DFT-PBEsol run on IrPd (P4/mmm) (remark: doubtful: it includes the strain energy of another functional's geometry) finished: formation energy = 0.20 eV/atom
DFT (LDA) run on ordered In0.4Al0.6Sb (R3m) (remark: doubtful: it includes the strain energy of another functional's geometry) finished: formation energy = -0.14 eV/atom
SevenNet-0 (machine-learned potential) run on Na2MgC2O6 (R-3) finished: formation energy = -1.94 eV/atom
MACE-MPA-0 (machine-learned potential) run on Ta2V2CN3 (Fmm2) finished: formation energy = -0.75 eV/atom
SevenNet-l3i5 (machine-learned potential) run on Al6PN5 (Cm) finished: formation energy = -1.13 eV/atom
RPBE run on TiIn3O6 (R3) (remark: doubtful: it includes the strain energy of another functional's geometry) finished: formation energy = -1.72 eV/atom
AM05 run on alpha-tungsten diphosphide (remark: doubtful: it includes the strain energy of another functional's geometry) finished: formation energy = -0.48 eV/atom
PBE+D3(BJ) run on CdSn5O6 (Pm) finished: formation energy = -1.27 eV/atom
DFT-PBEsol run on Zn6Te2S3Se (Pmm2) finished: formation energy = -0.61 eV/atom
DFT (LDA) run on ordered W0.5Mo0.5Te2 (Cm) (remark: doubtful: it includes the strain energy of another functional's geometry) finished: formation energy = -0.19 eV/atom
PET-OMAD-S (machine-learned potential) run on Hf2ZrSi3N8 (P1) finished: formation energy = -1.27 eV/atom
DFT (LDA) run on RuAuGe2 (Pmn2_1) (remark: doubtful: it includes the strain energy of another functional's geometry) finished: formation energy = -0.11 eV/atom
vdW-DF2 run on TaWN2 (P3m1) (remark: doubtful: it includes the strain energy of another functional's geometry) finished: formation energy = -0.53 eV/atom
DFT-PBEsol run on RuIr (R-3m) finished: formation energy = -0.01 eV/atom
DFT-PBEsol run on Sn2Si4C3Ge3 (Cm) finished: formation energy = 0.44 eV/atom
MACE-MPA-0 (machine-learned potential) run on MgNi2Ga (Fm-3m) finished: formation energy = -0.34 eV/atom